Simulation summary

orthorhombic TaVMo2B4 [Amm2]
functional: r2SCAN
elastic constant (C11): 590 GPa
elastic constant (C12): 182 GPa
elastic constant (C13): 167 GPa
elastic constant (C22): 531 GPa
elastic constant (C23): 188 GPa
elastic constant (C33): 578 GPa

HfPd2Si2 [I4/mmm]
functional: r2SCAN
permittivity at 633 nm (ε1): 2.5
permittivity at 633 nm (ε2): 16